Computed values

At the hybrid DFT (HSE06) level, an aluminum-for-silicon substitution (Al_Si) (4-fold site) in strontium ruthenium silicide SrRuSi3 (space group I4mm) (1-in-27 replacement) shows a substitution energy of 0.10 eV.